First-principles data

crystal & symmetry & system & theory & remark & energy of formation [eV/atom] \\
\hline
Co2PdPtNi8 & C2/m & - & r2SCAN meta-GGA & - & -0.01 \\
Ti8Re & I4/mmm & - & HSE06 hybrid DFT & - & 0.01 \\
MgPt2Ni & P4/mmm & spins ferromagnetic & DFT (PBEsol) & - & -0.45 \\
BiHgAsSe & R3m & - & HSE06 hybrid DFT & doubtful: it includes the strain energy of another functional's geometry & -0.05 \\
MnRh5 & P4/mmm & - & r2SCAN meta-GGA & doubtful: it includes the strain energy of another functional's geometry & -0.04 \\
MoSr3Se6 & P21/c & - & DFT (PBEsol) & - & -1.15 \\
Sc4Sb3Se & Pmm2 & - & AM05 & doubtful: it includes the strain energy of another functional's geometry & -1.13 \\
PdCs2Te2 & Immm & - & r2SCAN meta-GGA & - & -0.98 \\
GaIn4AsSb4 & Imm2 & - & r2SCAN meta-GGA & - & -0.25 \\
ZrHf2SiC4 & P3m1 & P3m1 ordering, 10% unlike pairs & r2SCAN meta-GGA & - & -0.34 \\
Nb3Ti3CN5 & P3m1 & - & r2SCAN+rVV10 & doubtful: it includes the strain energy of another functional's geometry & -1.53 \\
Au3Cu4Si & P4/mmm & - & r2SCAN meta-GGA & - & 0.00 \\